Calculated properties

Q: What does HSE give for Ta replacing Al in α-Al2O3 (charge -1, spin 3/2, about C3 symmetry)?
A: The combined contribution of all aluminum atoms to the net spin magnetisation is 0.14 electrons, the combined contribution of all oxygen atoms to the net spin magnetisation is 0.81 electrons and the combined contribution of all tantalum atoms to the net spin magnetisation is 2.04 electrons.

Q: What does DD-PBE0 on HSE06 geometries give for a defect pair of Ca replacing Al and S replacing N in AlN (charge +1, spin 1/2, about Cs symmetry)?
A: The combined contribution of all aluminum atoms to the net spin magnetisation is -0.01 electrons, the combined contribution of all calcium atoms to the net spin magnetisation is 0.05 electrons, the combined contribution of all nitrogen atoms to the net spin magnetisation is 0.96 electrons and the combined contribution of all sulfur atoms to the net spin magnetisation is 0.00 electrons.

Q: What does PBEsol on HSE06 geometries give for a defect pair of Al replacing Hf and C replacing O in ordered Hf0.5Zr0.5O2 (Pc) (polar orthorhombic phase, Hf and Zr in alternate (001) planes, charge 0, spin 1/2, on the O site with 2 Hf and 1 Zr at a mean 2.11 Å, about C1 symmetry)?
A: The combined contribution of all aluminum atoms to the net spin magnetisation is 0.01 electrons, the combined contribution of all carbon atoms to the net spin magnetisation is 0.69 electrons, the combined contribution of all hafnium atoms to the net spin magnetisation is 0.02 electrons, the combined contribution of all oxygen atoms to the net spin magnetisation is 0.23 electrons and the combined contribution of all zirconium atoms to the net spin magnetisation is 0.04 electrons.